Compound & Symmetry & System & Functional & Remark & Result \\
\hline
amorphous indium gallium oxide with an atomic In:Ga ratio of 2:1 & - & Ga atom (neighbours O at 1.90, 1.90, 1.90 and 1.95 Å; H at 1.72 Å; nearest metal Ga at 2.98 Å; 1.72 Å from the defect) at interstitial H (charge -1; as H on metal; nearest metals Ga at 1.7 Å, In at 1.9 Å, In at 2.9 Å, In at 3.2 Å and Ga at 3.6 Å) & r2SCAN ΔSCF & not checked against measurements; a learned potential made the glass; usually not the lowest form at this charge; without the cell's charged background, about 0.2 eV higher per unit of positive charge & Ga 2p BE shift vs. mean Ga BE of the defect-free film -0.06 eV \\
a-InGaZnO (In:Ga:Zn = 1:1:2) & - & Ga atom (with a share of the trapped electrons; neighbours O at 1.87, 1.91 and 1.94 Å; nearest metal Zn at 2.46 Å; 1.51 Å from the defect) at an O vacancy with one H 2.1 Å away (charge -1; as H on metal; the missing O was bonded to 1 Ga and 3 Zn; the metals nearest to the vacant site are Ga at 1.5 Å, Zn at 1.7 Å, Zn at 1.8 Å, Zn at 2.0 Å and Zn at 3.3 Å) & r2SCAN ΔSCF & not checked against measurements; a learned potential made the glass; it may ionize in a larger cell; metals trap two of the electrons, and in HSE06 such forms are almost never as stable as charge +1; without the cell's charged background, about 0.2 eV higher per unit of positive charge & Ga 2p BE shift vs. mean Ga BE of the defect-free film -0.67 eV \\
a-InGaZnO (In:Ga:Zn = 2:1:3) & - & Ga atom (with a share of the trapped electrons; neighbours O at 1.86, 1.88 and 1.94 Å; nearest metal Zn at 2.53 Å; 1.56 Å from the defect) at an O vacancy (charge 0; the missing O was bonded to 1 Ga and 3 Zn; nearest metals Ga at 1.6 Å, Zn at 1.7 Å, Zn at 1.9 Å, Zn at 2.4 Å and Zn at 3.4 Å) & LAK ΔSCF on r2SCAN geometries & not checked against measurements; a learned potential made the glass & Ga 2p BE shift vs. mean Ga BE of the defect-free film -0.56 eV \\
a-InGaZnO (In:Ga:Zn = 5:1:6) & - & Ga atom (with a share of the trapped electrons; neighbours O at 1.91, 1.93 and 1.98 Å; nearest metal Zn at 2.42 Å; 1.71 Å from the defect) at an O vacancy with one H 2.0 Å away (charge -1; as H on metal; the missing O was bonded to 1 In, 1 Ga and 1 Zn; the metals nearest to the vacant site are Zn at 1.6 Å, Ga at 1.7 Å, In at 2.3 Å, Zn at 3.4 Å and In at 3.4 Å) & r2SCAN ΔSCF & not checked against measurements; a learned potential made the glass; it may ionize in a larger cell; metals trap two of the electrons, and in HSE06 such forms are almost never as stable as charge +1; without the cell's charged background, about 0.2 eV higher per unit of positive charge & Ga 2p BE shift vs. mean Ga BE of the defect-free film -0.86 eV \\
am-Ga2O3 & - & Ga atom (neighbours O at 1.83, 1.84 and 1.92 Å; H at 1.60 Å; nearest metal Ga at 3.06 Å; 1.6 Å from the defect) at an O vacancy holding two H (charge +2; as one H on metal and a hydroxyl; the missing O was bonded to 3 Ga; nearest metals Ga at 1.9 Å, Ga at 2.3 Å, Ga at 2.5 Å, Ga at 2.7 Å and Ga at 2.9 Å) & LAK ΔSCF on r2SCAN geometries & not checked against measurements; a learned potential made the glass; without the cell's charged background, about 0.2 eV higher per unit of positive charge & Ga 2p BE shift vs. mean Ga BE of the defect-free film -0.35 eV \\
zinc-blende gallium(III) arsenide & - & Mg-Ga pair (Mg_Ga–Ga_As), charge +3, atom: Ga with 3 As at 2.40 to 2.49 Å and 1 Mg at 2.77 Å, 2.7 Å from the defect & PBEsol ΔSCF on r2SCAN geometries & such values missed their lab check, which had only other elements; one k-point can split like atoms by about 0.3 eV; less sure, as charge may have moved towards the hole & Ga 2p XPS chemical shift relative to the defect-free host 0.55 eV \\
amorphous gallium zinc oxide with an atomic Ga:Zn ratio of 5:1 & - & Ga atom (with a share of the trapped electrons; neighbours O at 1.81, 1.98 and 2.02 Å; nearest metal Ga at 2.32 Å; 2.51 Å from the defect) at an O vacancy holding one H (charge -1; as H on metal; the missing O was bonded to 3 Ga; nearest metals Ga at 1.8 Å, Ga at 1.8 Å, Ga at 2.5 Å, Ga at 3.4 Å and Ga at 3.7 Å) & HSE06 ΔSCF on r2SCAN geometries & not checked against measurements; a learned potential made the glass; metals trap two of the electrons; without the cell's charged background, about 0.2 eV higher per unit of positive charge & Ga 2p BE shift vs. mean Ga BE of the defect-free film -0.68 eV \\
a-InGaZnO (In:Ga:Zn = 3:1:1) & - & Ga atom (with a share of the trapped electrons; neighbours O at 1.89, 1.89 and 1.93 Å; nearest metal Ga at 2.45 Å; 4.5 Å from the defect) at interstitial H (charge -1; as a hydroxyl; nearest metals Zn at 2.5 Å, In at 2.6 Å, In at 2.6 Å, Ga at 2.6 Å and In at 2.9 Å) & LAK ΔSCF on r2SCAN geometries & not checked against measurements; a learned potential made the glass; metals trap two of the electrons, and in HSE06 such forms are almost never as stable as charge +1; includes a lasting rearrangement of the glass; without the cell's charged background, about 0.2 eV higher per unit of positive charge & Ga 2p BE shift vs. mean Ga BE of the defect-free film -0.47 eV \\
amorphous indium gallium oxide with an atomic In:Ga ratio of 1:1 & - & Ga atom (neighbours O at 1.82, 1.83 and 1.84 Å; H at 1.64 Å; nearest metal In at 2.97 Å; 1.64 Å from the defect) at an O vacancy holding one H (charge -1; as H on metal; the missing O was bonded to 1 In and 3 Ga; nearest metals In at 1.5 Å, Ga at 1.7 Å, Ga at 2.1 Å, Ga at 2.7 Å and Ga at 3.0 Å) & HSE06 ΔSCF on r2SCAN geometries & not checked against measurements; a learned potential made the glass; metals trap two of the electrons, and in HSE06 such forms are almost never as stable as charge +1; includes a lasting rearrangement of the glass; without the cell's charged background, about 0.2 eV higher per unit of positive charge & Ga 2p BE shift vs. mean Ga BE of the defect-free film -0.17 eV \\
amorphous SiO2 on amorphous InGaZnO4 & - & Ga atom (bonded to 5 O at 1.87 to 2.04 Å; bonded to the added O; 3.0 Å into the amorphous InGaZnO4 from the interface) at interstitial O (charge -2; 1.8 Å into the amorphous InGaZnO4 from the interface) in a stack & HSE06 ΔSCF & atoms' shifts narrowly missed their lab check; one small model of the interface; includes a wider rearrangement of the stack & EB − ⟨EB⟩ for Ga 2p (average taken inside the amorphous InGaZnO4 without the defect) -1.03 eV \\
amorphous gallium zinc oxide with an atomic Ga:Zn ratio of 2:1 & - & Ga atom (neighbours O at 1.83, 1.85, 1.88 and 1.91 Å; nearest metal Ga at 2.90 Å; 1.93 Å from the defect) at an O vacancy (charge +2; the missing O was bonded to 2 Ga and 1 Zn; nearest metals Zn at 1.9 Å, Ga at 1.9 Å, Ga at 3.0 Å, Zn at 3.3 Å and Ga at 3.5 Å) & HSE06 ΔSCF on r2SCAN geometries & not checked against measurements; a learned potential made the glass; without the cell's charged background, about 0.2 eV higher per unit of positive charge & Ga 2p BE shift vs. mean Ga BE of the defect-free film 0.90 eV \\
Si3N4 on the polar faces of GaN & - & Ga atom (bonded to 4 N at 1.84 to 1.96 Å; 1.8 Å from the defect's centre; 1.5 Å into the GaN from the interface at the N face (000-1) of GaN) at an N dangling bond (backed by three Ga) (charge -1; 0.9 Å into the GaN from the interface at the N face (000-1) of GaN) in a stack & HSE06 ΔSCF & atoms' shifts narrowly missed their lab check; one small model of the interface & EB(Ga 2p) − ⟨EB⟩(Ga 2p inside defect-free GaN) -0.59 eV \\
amorphous gallium zinc oxide with an atomic Ga:Zn ratio of 1:2 & - & Ga atom (neighbours O at 1.85, 1.87 and 1.88 Å; H at 1.65 Å; nearest metal Zn at 2.97 Å; 1.65 Å from the defect) at an O vacancy holding two H (charge +2; as one H on metal and a hydroxyl; the missing O was bonded to 1 Ga and 3 Zn; nearest metals Ga at 1.7 Å, Zn at 2.1 Å, Zn at 2.3 Å, Zn at 2.9 Å and Ga at 3.4 Å) & LAK ΔSCF on r2SCAN geometries & not checked against measurements; a learned potential made the glass; without the cell's charged background, about 0.2 eV higher per unit of positive charge & Ga 2p BE shift vs. mean Ga BE of the defect-free film 0.64 eV \\
CuAu-I ordered InGaAs2 & P-4m2 & Pt on Ga's site, In and Ga in alternate (001) planes (the real alloy is mostly random), charge -1, atom: Ga with 4 As at 2.43 to 2.49 Å, 4.3 Å from the defect & r2SCAN ΔSCF & such values missed their lab check, which had only other elements; one k-point can split like atoms by about 0.3 eV & Ga 2p XPS chemical shift relative to the defect-free host -0.41 eV; Ga 2p initial-state CLS vs. defect-free bulk -0.34 eV; screening contribution to the Ga 2p binding-energy shift with respect to the pristine crystal -0.07 eV \\
Al2O3 on cation-terminated In0.5Ga0.5As(001) & - & Ga atom (bonded to 2 O at 1.83 to 1.92 Å and 2 As at 2.46 to 2.53 Å; bonded to the added O; 0.6 Å into the In0.5Ga0.5As from the interface) at a Ga dangling bond (backed by two As and one O) with added OH (charge 0; 0.2 Å into the amorphous Al2O3 from the interface) in a stack & PBEsol ΔSCF on HSE06 geometries & atoms' shifts narrowly missed their lab check; one small model of the interface; the alloy is an ordered stand-in & EB(Ga 2p) − ⟨EB⟩(Ga 2p inside defect-free In0.5Ga0.5As) -0.03 eV; Ga 2p initial-state shift with respect to the average binding energy in the interior of the In0.5Ga0.5As without the defect -0.65 eV; ΔEB(Ga 2p), final-state component, referred to the average line inside the In0.5Ga0.5As in the defect-free structure 0.62 eV \\